Simulation summary

- SrRhCuP$_{2}$ (strontium rhodium copper phosphide) in P4/nmm: r2SCAN meta-GGA rigidity modulus 36 GPa, elastic modulus (E) 93 GPa
- Al$_{2}$MoF$_{9}$ (aluminum molybdenum fluoride) in P$\bar{3}$m1: r²SCAN+U volume per atom 13 Å³ per atom